| Crystal | Symmetry | Case | Method | Remark | Result |
|---|---|---|---|---|---|
| gaseous SeF5 | - | name: selenium pentafluoride | PBE0-D3(BJ)//ωB97X-D3(BJ) | this method's mean absolute error is over its lab check's limit | adiabatic electron affinity (AEA) 5.05 eV |
| ethylenediamine-mediated aqueous Si–N bond hydrolysis in the Si(NHSiH3)2(OH)-NHSiH3 cluster model of SiN_x | - | 3 further explicit waters, etchant at 1 mol/L, associative path | ωB97M-V/C-PCM//B3LYP-D4 | this method missed its lab check; in ωB97M-V/SMD it lies below a neighboring minimum, so is no barrier from that side | free energy of the hydrogen-transfer transition state TS2 with respect to the isolated reactants at 25 °C 59.0 kJ/mol; Gibbs free energy change at 25 °C on going from the separated reactants to transition state 4 (breaking of the Si-N bond) 27.0 kJ/mol |
| cyclo[CCHCHCHCHCH]* + O* → cyclo[CCCHCHCHCH]* + OH* on Ru(0001) | - | - | r²SCAN+rVV10//rev-vdW-DF2 | not checked against measurements | reaction energy E_rxn, non-interacting separate adsorbates 1.31 eV |
| Mo(110) (clean surface) | - | Cl atom (in ClMo; bonded to Mo) of reacted MoCl5 (split into ClMo (on Mo) and 4 × Cl (on Mo)), coverage 0.89 per nm² | r²SCAN ΔSCF on r²SCAN+rVV10 geometries | its lab check passed, but had no case like this; other products may be lower; a charge-transfer final state, so the main line may lie higher | Cl 2p3/2 BE (vs. EF, one-point calibration to experiment) 197.90 eV |
| the gas-phase reaction HfF4 + H2O → HfF3(OH) + HF | - | - | transition-state theory on PBE0-D3(BJ) | not checked against measurements; the saddle lies below the separated products; the barrier from the reactants' complex may be much higher | log10(k′/s⁻¹), with k′ the pseudo-first-order rate constant at 100 Pa co-reactant and 200 °C 3.0; log10(k′/s⁻¹), with k′ the pseudo-first-order rate constant at 100 Pa co-reactant and 300 °C 3.1; log10(k′/s⁻¹), with k′ the pseudo-first-order rate constant at 100 Pa co-reactant and 400 °C 3.1 |
| NH2/NH-terminated β-Si3N4(0001) (6.0 NH2/nm², 6.0 NH/nm²) | - | etch step (*N)HfF3 + H2O(g) → *NH + HfF3(OH)(g) (H2O breaking the last Hf-N back bond; once the site has reacted with 2 HF; Hf in place of the reacting Si atom; the site also has a dative bond to *NH2), 1.50 nm² cell | r²SCAN+rVV10 | - | equilibrium length of the product's new N-H bond 1.01 Å |
| hexagonal MoSe2 (2H, P63/mmc) with 6.25% As occupancy of the Se site (2.0×10²¹ As atoms/cm³) | - | bulk layered crystal, periodic array of neutral dopants, at the undoped r2SCAN+rVV10 lattice, no spin-orbit coupling | HSE06 on r²SCAN+rVV10 geometries | not checked against measurements | number of delocalised holes introduced per dopant 1; computed band gap of the pristine host 1.388 eV |
| amorphous HfOF2 | - | reaction Hf* + 4 F* + 4 Al(CH3)3(g) → Hf vacancy + Hf(CH3)4(g) + 4 AlF(CH3)2(g) at a top Hf atom (originally bonded to 6 F), 1.39 nm² cell | rev-vdW-DF2//r²SCAN+rVV10 | r2SCAN+rVV10 missed its lab check on which materials etch; one site of one small amorphous model | ΔE_rxn per atom removed (overall reaction) 3.46 eV |
| the gas-phase reaction As(OEt)3 → As(OH)(OEt)2 + C2H4 | - | - | transition-state theory on r²SCAN-D4//PBE0-D3(BJ) | not checked against measurements | log10 of the high-pressure-limit rate constant in s⁻¹ at 200 °C -12.4; log10 of the high-pressure-limit rate constant in s⁻¹ at 300 °C -7.9; log10 of the high-pressure-limit rate constant in s⁻¹ at 400 °C -4.7 |
| CH2CH_ads → C2H2_ads + H_ads on silicon-terminated TiSi2(111) with the C54 structure | - | - | RPBE//rev-vdW-DF2 | - | activation barrier relative to the adsorbed reactant 0.73 eV |
| amorphous InGaO_x (In/Ga = 2/1) | - | O atom (bonded to 2 In and 2 Ga at 1.90 to 2.46 Å), defect-free, quenched sample 2 | DFT-r2SCAN | such values missed their lab check; a learned potential made the glass | oxygen-17 quadrupolar coupling C_Q -3.92 MHz; asymmetry ηQ of the quadrupole coupling tensor 0.59 |
| Nb | Im-3m | migration of a substitutional Ru impurity atom into a neighboring V_Nb, 2.86 Å jump with fractional vector 0.5, 0.5, 0.5 | DFT-r2SCAN | not checked against measurements | migration barrier 1.35 eV |
| clean RuAl(110) surface | - | Sn atom (in Cl2Sn; bonded to 2 Cl, and to Ru of the surface) of reacted SnCl4 (split into Cl2Sn (on Ru) and 2 × Cl (on Al and Ru)), coverage 1.00 per nm² | r²SCAN ΔSCF on r²SCAN+rVV10 geometries | its lab check passed, but had no case like this; its calibration, in a metal, may not carry over; other products may be lower | Sn 3d5/2 BE (vs. EF, one-point calibration to experiment) 485.59 eV |
| gas-phase reaction SiH3OH → SiHOH + H2 | - | - | ωB97M(2)//PBE0-D3(BJ) | not checked against measurements | enthalpy of reaction at 298 K 184.6 kJ/mol |
| wurtzite GaN | P63mc | Cd on Ga's site next to a vacancy of N, net spin 1 μB at charge +1 and 0 μB at charge 0 | DD-r²SCAN | one charge is never the lowest (negative U) | ΔQ (+1/0) 3.55 amu^½ Å; ΔR_max between charge states +1 and 0 0.21 Å |
| CH3CH2CH2C on Al/Ni-terminated NiAl(110) | - | - | rev-vdW-DF2 | this method missed its lab check | ΔE_form (ref. CH4(g) and H2(g)) 3.21 eV |
| LaRhGe3 | I4mm | r2SCAN structure | HSE06 + Boltzmann transport with a constant mean free path | the same calculation in r2SCAN missed its lab check | low-field ordinary Hall constant at 295 K for a field applied along the a direction (positive if hole-like) 0.535 ×10⁻¹⁰ m³/C; low-field ordinary Hall coefficient RH at 295 K for B ∥ c 2.83 ×10⁻¹⁰ m³/C; ordinary RH at 295 K (low-field limit, directional average, negative if electron-like) 1.30 ×10⁻¹⁰ m³/C |
| gas-phase dissociation IrCp(CNMe)⁻ → Ir(CNMe)⁻ + Cp | - | CNMe: methyl isocyanide | ωB97M-V//ωB97X-D3(BJ) | not checked against measurements | dissociation energy (T = 0 K) 3.92 eV |
| N2 on the Al-terminated (110) surface of Al3Ti | - | - | r²SCAN+rVV10//rev-vdW-DF2 | the same calculation in rev-vdW-DF2 missed its lab check | adsorption energy E_ads (negative = bound) -0.68 eV; ΔE_form (ref. NH3(g) and H2(g)) 1.31 eV |
| amorphous In-Ga oxide (In:Ga = 1:1) | - | O atom (neighbours Ga at 2.11 Å (which has 5 O), In at 2.11 Å (6 O), In at 2.22 Å (5 O), In at 2.28 Å (7 O)), defect-free, quenched sample 4, 1 eV broadening, energy scale calibrated to ZnO's measured peak | r²SCAN with half a core hole | such values missed their lab check; a learned potential made the glass | oxygen K-edge XAS onset (0.25 Mb cross-section threshold) 531.56 eV; intensity-weighted mean energy of the O K-edge absorption (528–548 eV) 538.28 eV; position of the 1st of 2 absorption peaks at the O K edge 533.6 eV; energy of the 2nd of 2 peaks in the O K-edge XANES 538.5 eV |
| polar orthorhombic Hf0.5Zr0.5O2 (space group 29) with cation-site Ba at 3.12% and compensating O vacancies on 1.56% of the O sublattice | - | (111) film at +1% biaxial strain, one quasi-random Zr16Hf15BaO63 cell | r²SCAN+rVV10 | not checked against measurements | mean static relative permittivity at constant strain 24.2; εzz^S (static, z along the film normal) 23.4; average high-frequency dielectric constant ε∞ 4.87; long-axis (a) static dielectric constant, strain-clamped 21.2; b-axis static k value at fixed strain 25.6; static dielectric constant along the polar c axis at fixed strain 26.0 |
| gaseous Zn(acac)2⁺ | - | doublet, cation of: bis(acetylacetonato)zinc | ωB97X-D3(BJ) | - | zero-point energy correction 6.131 eV |
| amorphous In-Ga-Zn oxide (In:Ga:Zn = 3:1:2) | - | O atom (neighbours Zn at 1.99 Å (which has 4 O), In at 2.14 Å (5 O), In at 2.30 Å (5 O), In at 2.39 Å (4 O); 2.97 Å from the defect) at an O vacancy (charge 0; the missing O was bonded to 3 In and 1 Zn; nearest metals Zn at 1.5 Å, In at 2.0 Å, In at 2.4 Å, In at 2.7 Å and In at 3.4 Å), 1 eV broadening, energy scale calibrated to ZnO's measured peak | r²SCAN with half a core hole | such values missed their lab check; a learned potential made the glass; includes a lasting rearrangement of the glass | oxygen K-edge XAS onset (0.25 Mb cross-section threshold) 530.61 eV; intensity-weighted mean energy of the O K-edge absorption (528–548 eV) 538.15 eV; position of the 1st of 2 absorption peaks at the O K edge 534.5 eV; energy of the 2nd of 2 peaks in the O K-edge XANES 537.1 eV |
| OC(O)CHC(O)O on Pt(111) | - | - | r²SCAN+rVV10//rev-vdW-DF2 | the same calculation in rev-vdW-DF2 missed its lab check | formation energy referenced to gas-phase H2O, CH4 and H2 6.37 eV |
| bare W(110) | - | reaction HfCpCl3 → Hf(C5H5)Cl2* + Cl* (HfCpCl3 = trichloro(cyclopentadienyl)hafnium) at a full inhibitor layer of acetic acid (bound by AcOH → C2H3O2* + ½ H2; 7.4 per nm²), less one molecule per cell,, 1.48 nm² cell | r²SCAN+rVV10 | its electronic state is in doubt; the inhibitors move aside, over an unknown barrier | atoms-in-molecules (AIM) charge of the reacting W atom at the transition state 0.30 e; atoms-in-molecules (AIM) charge of the reacting Hf atom at the transition state 1.95 e; atoms-in-molecules (AIM) charge of the reacting Cl atom at the transition state -0.62 e |
| amorphous In-Ga-Zn-O (In:Ga:Zn = 1:3:6) | - | - | DFT-r2SCAN | a learned potential made the glass | In coordination number distribution, CN = 4 5 %; In coordination number distribution, CN = 5 55 %; In coordination number distribution, CN = 6 39 % |
| monoclinic Hf0.5Zr0.5O2, space group P21/c, doped with lutetium (18.8% of cation sites) and containing 4.69% compensating oxygen vacancies | - | stress-free, one quasi-random Hf13Zr13Lu6O61 cell | r²SCAN+rVV10 | the monoclinic phase is strongly distorted | density 8.147 g cm⁻³; effective frequency of the polar lattice vibrations 332 1/cm |
| a-Al2O3 with an OH site density of 7.2 sites/nm² | - | reaction O-H* + Ru(EtCp)(NC4H4) → O-Ru(NC4H4)* + EtCpH (Ru(EtCp)(NC4H4) = (ethylcyclopentadienyl)(pyrrolyl)ruthenium), 1.11 nm² cell | HSE06-D3(BJ)//r²SCAN+rVV10 | r2SCAN+rVV10 missed its lab check on barriers; a lower path may exist; one patch of a glass that a learned potential made; the slab has a lower form | barrier height measured from the adsorbed state 2.86 eV; transition-state energy relative to the separated reactants 0.79 eV |
| electron-induced heterolytic dissociation ZnCl2(CO) → ZnCl2⁻ + CO⁺ in the gas phase | - | - | r²SCAN-D4//ωB97X-D3(BJ) | not checked against measurements | thermodynamic energy threshold E_thr at 0 K 12.82 eV |
| diamond-cubic Ge | Fd-3m | N on Ge's site next to a vacancy of Ge, net spin 1 μB at charge -2 and 0 μB at charge -3 | DD-r²SCAN | depends on the cell's size | (3-/2-) CTL above the VBM 0.61 eV; (3-/2-) CTL below the CBM 0.10 eV |
| a-HfO2/a-SiO2 MIM structure (TiN(001) electrodes, added O dose of 1.7 × 10¹⁴ atoms/cm²) | - | O atom (bonded to 3 Hf at 2.07 to 2.19 Å; 4.3 Å into the amorphous HfO2 from the electrode's outer plane) in a stack | r²SCAN ΔSCF | atoms' shifts narrowly missed their lab check; one small model of the interface; the shift's zero is unsure by a few tenths of an eV | O 1s core-level shift with respect to the mean binding energy in a-HfO2 3–5.5 Å from the metal 0.06 eV |
| H interstitial in low-density amorphous InGaZnO4 (5.24 g/cm³) | - | mean over O sites bonded to 1 In + 1 Ga + 1 Zn | DFT-r2SCAN | a learned potential made the glass; not checked against measurements | relative energy with respect to the average oxygen site, charge +1 -0.07 eV |